a-Hf0.5Zr0.5O2/a-SiO2 stack, mean line of the regular O atoms inside the amorphous SiO2 in a stack
functional: r²SCAN ΔSCF on HSE06 geometries
remark: one small model of the interface; includes this model's interface dipole
O 1s BE vs. amorphous Hf0.5Zr0.5O2 VBM (calibrated to one measured line): 530.05 eV